Simulation summary

1. CaTaIr₂Al in I4̄m2, No. 119: DFT-HSE06 calculated band gap 0.00 eV
2. rhombohedral lanthanum ferrite: DFT-HSE06 (remark: doubtful) calculated band gap 1.89 eV
3. stannite Cu₂HgSiTe₄, biaxial ε_∥ = +1%, (110) plane: DFT-PBEsol calculated band gap 0.00 eV
4. CdSnS2 in Pmc21, on the lattice of PbSnS2: DFT-HSE06 calculated band gap 0.00 eV